- Pd3Se (space group Cmcm, #63): PET-MAD-S 1.6 (machine-learned potential) bulk modulus 119 GPa
- HfRh2AsP (space group P-3m1, #164), 2 + 2 superlattice: PET-OMat-S (machine-learned potential) bulk modulus 160 GPa
- SiGeS4 (space group I-4, #82), 1 + 1 superlattice: DFT-PBEsol bulk modulus 24 GPa
- Sc2Ir4SnGe (space group P4/mmm, #123), 1 + 1 superlattice: DFT-PBEsol bulk modulus 211 GPa
- AlAg (space group P-3m1), 2 + 2 superlattice: DFT-PBEsol bulk modulus 101 GPa
- PtInSi (space group P4/nmm, #129): SevenNet-l3i5 (machine-learned potential) bulk modulus 94 GPa
- AgAuCu2Co2Sn2 (space group Pmmm), 1 + 1 superlattice: SevenNet-0 (machine-learned potential) bulk modulus 119 GPa
- Ag4PtAu (space group P-3m1), 1 + 1 superlattice: EAM (force field) bulk modulus 128 GPa
- Cu4TiGeSe3S3 (space group Cm), 1 + 1 superlattice: PET-MAD-S 1.6 (machine-learned potential) bulk modulus 70 GPa
- NbMoRu2Co2 (space group P-6m2, #187), 1 + 1 superlattice: MACE-MPA-0 (machine-learned potential) bulk modulus 270 GPa
- Pt2NiGa (space group I4/mmm, #139): SevenNet-l3i5 (machine-learned potential) bulk modulus 197 GPa
- VMoB3 (space group Amm2, #38), 1 + 1 superlattice: MACE-MPA-0 (machine-learned potential) bulk modulus 345 GPa
- SrCaAg2AsP (space group P-3m1, #164), 2 + 2 superlattice: PET-OMAD-S (machine-learned potential) bulk modulus 60 GPa
- Hf4InGaC2 (space group P-3m1, #164), 3 + 3 superlattice: PET-MAD-S 1.6 (machine-learned potential) bulk modulus 122 GPa
- FeNiZn4Ag2 (space group P4/mmm): PET-OMat-S (machine-learned potential) bulk modulus 103 GPa
- TiAlRu (space group Pmma, #51), 2 + 2 superlattice: DFT-PBEsol bulk modulus 151 GPa